crystal	symmetry	system	method	remark	result
GaAs	F-43m	interstitial F at the Ga core of the perfect 60° dislocation, Burgers vector 1/2⟨110⟩, line along ⟨110⟩, glide plane (111), core structure: glide set, with a 5/7 ring and a single period, one defect per 16.0 Å of line	HSE06 on r2SCAN geometries	not checked against measurements; includes the potential of a charged line, which depends on the cell	Fermi level above the bulk VBM at which the defect at the core changes between charge states +1 and 0 0.45 eV; Fermi level above the bulk VBM at which the defect at the core changes between charge states 0 and -1 0.49 eV
SiC	F-43m	Ga on Si's site at the Si core of the 30° Shockley partial, Burgers vector 1/6⟨112⟩, line along ⟨110⟩, glide plane (111), core structure: glide set, with its core atoms paired along the line, one defect per 12.3 Å of line	DFT-r2SCAN	not checked against measurements	Fermi level above the bulk VBM at which the defect at the core changes between charge states +1 and -1 1.13 eV; Fermi level above the bulk VBM at which the defect in the bulk changes between charge states 0 and -1 0.17 eV
GaN	P6_3mc, No. 186	Cd_Ga at the perfect basal screw dislocation, Burgers vector 1/3⟨11-20⟩, line along ⟨11-20⟩, core structure: shuffle set, in the middle of a six-membered ring, one defect per 12.7 Å of line	DFT-r2SCAN	not checked against measurements	Fermi level above the bulk VBM at which the defect at the core changes between charge states 0 and -1 0.64 eV; Fermi level above the bulk VBM at which the defect in the bulk changes between charge states 0 and -1 0.23 eV